DFT-HSE06 gives an unbroken Si–N bond near the interface of nitrided SiO2 on (001) silicon (0.0 Å into the amorphous SiO2 from interface 2, total charge 0, reaction: Si-N + H2 → Si-H + H-N) (remark: one path at one site in one model; not checked against measurements) an energy of the initial state relative to the neutral site alone and H2 in the gas of 0.60 eV, an energy of the transition state relative to the neutral site alone and H2 in the gas of 2.27 eV and an energy of the final state relative to the neutral site alone and H2 in the gas of 1.05 eV. RPBE predicts that V_O defect in the interface region of Al2O3 on Si(001) (2.8 Å into the amorphous Al2O3 from interface 1, the upper (001) face of Si against Al2O3, total charge 0, reaction: the O vacancy + H2 → 2 H on its cations) (remark: one path at one site in one model; not checked against measurements) has an energy of the initial state relative to the neutral site alone and H2 in the gas of 0.62 eV, an energy of the transition state relative to the neutral site alone and H2 in the gas of 1.43 eV and an energy of the final state relative to the neutral site alone and H2 in the gas of -0.32 eV.